Crystal & Space group & System & Functional & Remark & Result \\
\hline
CuTeSeCl & P21/c & 2D sheet, 2L & DFT-LDA & doubtful & effective mass of electrons 2.95 m_e \\
YPSe4 & P-1 & 2D sheet, thickness 1 layer & HSE06+D3(BJ) & doubtful: it includes the strain energy of another functional's geometry & heat of formation -0.9 eV per atom \\